When Tb3Cu4Ge4 in #71 is calculated with r²SCAN (remark: metallic, and in good metals electrons carry most of the heat), the bulk over shear modulus is 1.46, the longitudinal sound speed is 4.84 km/s, the transverse sound speed is 2.90 km/s, the mean sound speed is 3.21 km/s, the Debye temperature is 367 K and the minimum lattice thermal conductivity is 0.88 W/(m K).

We ran r²SCAN on GdBiO3 in Cm and found that its bulk over shear modulus is 2.18, its longitudinal sound speed is 3.53 km/s, its transverse sound speed is 1.88 km/s, its mean sound speed is 2.10 km/s, its Debye temperature is 242 K and its minimum lattice thermal conductivity is 0.61 W/(m K).

When Y5PdIn4 in P4/mmm is calculated with r²SCAN (remark: metallic, and in good metals electrons carry most of the heat), the bulk over shear modulus is 2.33, the longitudinal sound speed is 3.99 km/s, the transverse sound speed is 2.08 km/s, the mean sound speed is 2.33 km/s, the Debye temperature is 236 K and the minimum lattice thermal conductivity is 0.52 W/(m K).

When Sc4PtAgAu2 in #166 is calculated with r²SCAN (remark: metallic, and in good metals electrons carry most of the heat), the bulk over shear modulus is 3.03, the longitudinal sound speed is 4.16 km/s, the transverse sound speed is 1.99 km/s, the mean sound speed is 2.24 km/s, the Debye temperature is 249 K and the minimum lattice thermal conductivity is 0.63 W/(m K).

We ran r²SCAN on zirconium sesquioxide in #62 and found that its bulk over shear modulus is 1.64, its longitudinal sound speed is 7.75 km/s, its transverse sound speed is 4.49 km/s, its mean sound speed is 4.98 km/s, its Debye temperature is 664 K and its minimum lattice thermal conductivity is 1.9 W/(m K).

We ran r²SCAN on Sc3RhO6 in #148 and found that its bulk over shear modulus is 2.68, its longitudinal sound speed is 7.80 km/s, its transverse sound speed is 3.90 km/s, its mean sound speed is 4.37 km/s, its Debye temperature is 575 K and its minimum lattice thermal conductivity is 1.7 W/(m K).

When ZrMnAl in #38 is calculated with r²SCAN (remark: metallic, and in good metals electrons carry most of the heat), the bulk over shear modulus is 1.18, the longitudinal sound speed is 6.13 km/s, the transverse sound speed is 3.87 km/s, the mean sound speed is 4.25 km/s, the Debye temperature is 490 K and the minimum lattice thermal conductivity is 1.2 W/(m K).

We ran r²SCAN on Rb2HgB9Se9 in P-1 and found that its bulk over shear modulus is 2.83, its longitudinal sound speed is 2.22 km/s, its transverse sound speed is 1.09 km/s, its mean sound speed is 1.22 km/s, its Debye temperature is 125 K and its minimum lattice thermal conductivity is 0.29 W/(m K).

We ran r²SCAN+rVV10 on C4H8ClLiO2 in P212121 and found that its bulk over shear modulus is 1.89, its longitudinal sound speed is 4.08 km/s, its transverse sound speed is 2.28 km/s, its mean sound speed is 2.53 km/s, its Debye temperature is 358 K and its minimum lattice thermal conductivity is 1.1 W/(m K).

When ZnPdPt2O6 in #65 is calculated with r²SCAN, the bulk over shear modulus is 3.60, the longitudinal sound speed is 5.50 km/s, the transverse sound speed is 2.48 km/s, the mean sound speed is 2.79 km/s, the Debye temperature is 372 K and the minimum lattice thermal conductivity is 1.2 W/(m K).

We ran r²SCAN+rVV10 on Ba2CrS4 in Pnma and found that its bulk over shear modulus is 2.12, its longitudinal sound speed is 4.04 km/s, its transverse sound speed is 2.17 km/s, its mean sound speed is 2.43 km/s, its Debye temperature is 244 K and its minimum lattice thermal conductivity is 0.53 W/(m K).

We ran r²SCAN+rVV10 on elpasolite cesium silver bismuth bromide and found that its bulk over shear modulus is 2.53, its longitudinal sound speed is 2.92 km/s, its transverse sound speed is 1.49 km/s, its mean sound speed is 1.67 km/s, its Debye temperature is 151 K and its minimum lattice thermal conductivity is 0.30 W/(m K).

We ran r²SCAN on Sc4COS2 in #10 (remark: metallic, and in good metals electrons carry most of the heat) and found that its bulk over shear modulus is 1.41, its longitudinal sound speed is 8.20 km/s, its transverse sound speed is 4.95 km/s, its mean sound speed is 5.48 km/s, its Debye temperature is 666 K and its minimum lattice thermal conductivity is 1.7 W/(m K).

When Zr3S4 in #65 is calculated with r²SCAN (remark: metallic, and in good metals electrons carry most of the heat), the bulk over shear modulus is 2.03, the longitudinal sound speed is 5.93 km/s, the transverse sound speed is 3.23 km/s, the mean sound speed is 3.61 km/s, the Debye temperature is 398 K and the minimum lattice thermal conductivity is 0.95 W/(m K).

We ran r²SCAN+rVV10 on V2Te9 in #15 and found that its bulk over shear modulus is 1.90, its longitudinal sound speed is 2.24 km/s, its transverse sound speed is 1.25 km/s, its mean sound speed is 1.39 km/s, its Debye temperature is 131 K and its minimum lattice thermal conductivity is 0.26 W/(m K).

When Sc2NiSn in P21/m is calculated with r²SCAN (remark: metallic, and in good metals electrons carry most of the heat), the bulk over shear modulus is 2.27, the longitudinal sound speed is 4.91 km/s, the transverse sound speed is 2.59 km/s, the mean sound speed is 2.89 km/s, the Debye temperature is 320 K and the minimum lattice thermal conductivity is 0.77 W/(m K).

When Sr3Rh4Ga4 in I-43m is calculated with r²SCAN (remark: metallic, and in good metals electrons carry most of the heat), the bulk over shear modulus is 2.50, the longitudinal sound speed is 4.54 km/s, the transverse sound speed is 2.32 km/s, the mean sound speed is 2.60 km/s, the Debye temperature is 280 K and the minimum lattice thermal conductivity is 0.67 W/(m K).

When MgZrSe2 in P63/mmc is calculated with r²SCAN, the bulk over shear modulus is 1.63, the longitudinal sound speed is 5.41 km/s, the transverse sound speed is 3.14 km/s, the mean sound speed is 3.49 km/s, the Debye temperature is 381 K and the minimum lattice thermal conductivity is 0.88 W/(m K).

When Y2MgZn4Al3 in P-4m2 is calculated with r²SCAN (remark: metallic, and in good metals electrons carry most of the heat), the bulk over shear modulus is 1.74, the longitudinal sound speed is 5.33 km/s, the transverse sound speed is 3.04 km/s, the mean sound speed is 3.38 km/s, the Debye temperature is 378 K and the minimum lattice thermal conductivity is 0.89 W/(m K).

We ran r²SCAN on YCoNiP2 in #119 (remark: metallic, and in good metals electrons carry most of the heat) and found that its bulk over shear modulus is 1.54, its longitudinal sound speed is 6.65 km/s, its transverse sound speed is 3.93 km/s, its mean sound speed is 4.35 km/s, its Debye temperature is 539 K and its minimum lattice thermal conductivity is 1.4 W/(m K).

We ran r²SCAN on ScRh3Si2 in #74 (remark: metallic, and in good metals electrons carry most of the heat) and found that its bulk over shear modulus is 1.85, its longitudinal sound speed is 6.42 km/s, its transverse sound speed is 3.60 km/s, its mean sound speed is 4.00 km/s, its Debye temperature is 481 K and its minimum lattice thermal conductivity is 1.2 W/(m K).

When YRh6As4 in #187 is calculated with r²SCAN (remark: metallic, and in good metals electrons carry most of the heat), the bulk over shear modulus is 3.24, the longitudinal sound speed is 5.29 km/s, the transverse sound speed is 2.48 km/s, the mean sound speed is 2.79 km/s, the Debye temperature is 332 K and the minimum lattice thermal conductivity is 0.92 W/(m K).

When ScNiAlN in #129 is calculated with r²SCAN (remark: metallic, and in good metals electrons carry most of the heat), the bulk over shear modulus is 2.53, the longitudinal sound speed is 7.05 km/s, the transverse sound speed is 3.59 km/s, the mean sound speed is 4.02 km/s, the Debye temperature is 512 K and the minimum lattice thermal conductivity is 1.4 W/(m K).

We ran r²SCAN+rVV10 on Pt2TeSe3 in #12 and found that its bulk over shear modulus is 1.86, its longitudinal sound speed is 2.72 km/s, its transverse sound speed is 1.52 km/s, its mean sound speed is 1.70 km/s, its Debye temperature is 175 K and its minimum lattice thermal conductivity is 0.38 W/(m K).

When SmCoGa2 in #65 is calculated with r²SCAN (remark: metallic, and in good metals electrons carry most of the heat), the bulk over shear modulus is 1.90, the longitudinal sound speed is 4.53 km/s, the transverse sound speed is 2.52 km/s, the mean sound speed is 2.81 km/s, the Debye temperature is 316 K and the minimum lattice thermal conductivity is 0.76 W/(m K).

When Hf2Pt9Sn in #123 is calculated with r²SCAN (remark: metallic, and in good metals electrons carry most of the heat), the bulk over shear modulus is 2.56, the longitudinal sound speed is 4.34 km/s, the transverse sound speed is 2.20 km/s, the mean sound speed is 2.47 km/s, the Debye temperature is 290 K and the minimum lattice thermal conductivity is 0.76 W/(m K).

When B1 lanthanum arsenide is calculated with r²SCAN+rVV10, the bulk over shear modulus is 1.60, the longitudinal sound speed is 4.68 km/s, the transverse sound speed is 2.73 km/s, the mean sound speed is 3.03 km/s, the Debye temperature is 292 K and the minimum lattice thermal conductivity is 0.59 W/(m K).

When RuMo2Te4 in #2 is calculated with r²SCAN+rVV10, the bulk over shear modulus is 1.75, the longitudinal sound speed is 3.30 km/s, the transverse sound speed is 1.88 km/s, the mean sound speed is 2.09 km/s, the Debye temperature is 212 K and the minimum lattice thermal conductivity is 0.46 W/(m K).

When MgHf2In in #123 is calculated with r²SCAN (remark: metallic, and in good metals electrons carry most of the heat), the bulk over shear modulus is 1.90, the longitudinal sound speed is 4.01 km/s, the transverse sound speed is 2.23 km/s, the mean sound speed is 2.49 km/s, the Debye temperature is 267 K and the minimum lattice thermal conductivity is 0.62 W/(m K).

We ran r²SCAN on Cr2Rh3Zn in Pmmm (remark: metallic, and in good metals electrons carry most of the heat) and found that its bulk over shear modulus is 2.27, its longitudinal sound speed is 5.56 km/s, its transverse sound speed is 2.93 km/s, its mean sound speed is 3.27 km/s, its Debye temperature is 409 K and its minimum lattice thermal conductivity is 1.1 W/(m K).

We ran r²SCAN on Sc4Rh3Au in #123 (remark: metallic, and in good metals electrons carry most of the heat) and found that its bulk over shear modulus is 2.61, its longitudinal sound speed is 5.05 km/s, its transverse sound speed is 2.55 km/s, its mean sound speed is 2.86 km/s, its Debye temperature is 329 K and its minimum lattice thermal conductivity is 0.84 W/(m K).

We ran r²SCAN+U on TlCrF4 in #15 and found that its bulk over shear modulus is 2.02, its longitudinal sound speed is 3.45 km/s, its transverse sound speed is 1.88 km/s, its mean sound speed is 2.10 km/s, its Debye temperature is 256 K and its minimum lattice thermal conductivity is 0.67 W/(m K).